At the HSE06 at r2SCAN's lattice level, a N atom occupying an O lattice site paired with a C atom occupying an O lattice site in monoclinic O2Zr in P2_1/c (charge +1, at a 3-fold site of O, C1 symmetry) shows a carbon–nitrogen bond distance in the defect center of 1.271 Å.